Simulation summary

| Crystal | System | Theory | Remark | Result |
|---|---|---|---|---|
| alpha-cristobalite SiO₂ (101) surface, single silanol coverage 4.9 /nm² | reaction O-Fe(C5H5)* + H2O + H2O → O-Fe(OH)* + CpH + H2O (co-reactant's ligand exchange; following O-H* + FeCp2 → O-Fe(C5H5)* + CpH; the grafted Fe is bonded to one O and one OH of the surface), 1.63 nm² cell | ωB97M-V//r²SCAN+rVV10 | not checked against measurements | co-adsorption energy of both molecules before reaction (negative if bound) -1.51 eV; reaction energy (from the separated reactants to the separated products) 0.18 eV; reaction energy (from the separated reactants to the adsorbed products, before desorption) -1.23 eV; desorption energy of both gaseous products 1.41 eV |
| a-Si₃N₄ (NH₂ areal density = 4.3 nm⁻², NH areal density = 4.3 nm⁻²) | etch step (*N)2(*NH)Si(NH2) + HF(g) + H2O(g) → (*N)(*NH)SiF(NH2) + *NH + H2O(g) (HF breaking the Si-N back bond (to *N), with H2O as the proton's relay), at the Si that starts bonded to N at 1.71, N at 1.71, N at 1.81 and N at 1.85 Å, whose 1.81 Å bond breaks, 1.16 nm² cell | rev-vdW-DF2//r²SCAN+rVV10 | not checked against measurements; one patch of a glass that a learned potential made; one site of one small amorphous model; the surface is metastable, as it has a lower form | co-adsorption energy of both molecules before reaction (negative if bound) -1.68 eV; reaction energy (from the separated reactants to the separated products, at the best site found) -1.92 eV |